Task: estimate the HSE06 ΔSCF on r2SCAN+rVV10 geometries result for an N atom (bonded to H, C and Si, and to Hf of the surface; donating an H bond to O; one of 2 alike) of intact adsorbed SiH2(NHtBu)2 on pristine monoclinic HfO2(-111) (adsorbed at a surface density of 0.76 × 10¹⁴ per cm²) (remark: its lab check passed, but had no case like this; at best metastable, as a reacted form is lower).
Answer: N 1s core ionization energy (relative to the vacuum level of the surface with no adsorbate, calibrated using one experimental peak) 403.47 eV